| Crystal | Symmetry | Case | Functional | Remark | Principal ¹³C hyperfine coupling constant of smallest magnitude [MHz] | ¹³C hyperfine principal value A2 (intermediate in magnitude) [MHz] | Largest-magnitude principal component of the carbon-13 HFC tensor [MHz] | Core-polarization contribution to the ¹³C isotropic hyperfine coupling constant [MHz] |
|---|---|---|---|---|---|---|---|---|
| cubic diamond (C) | - | substitutional Nb impurity (Nb_C), charge -1, spin 1, about Td symmetry, nucleus: C with 4 C at 1.54 Å, 4.36 Å from the atom with the most spin, mean of 12 alike | DFT-HSE06 | - | 1.27 | 1.30 | 2.04 | -0.06 |
| 3C-SiC | F-43m | B on C's site next to interstitial H, 3C polytype, charge +1, spin 1/2, about C2v symmetry, nucleus: C with 4 Si at 1.87 to 1.89 Å, 3.12 Å from the atom with the most spin, mean of 4 alike | DFT-HSE06 | probably depends on the cell's size | -0.78 | -1.09 | 7.91 | -3.22 |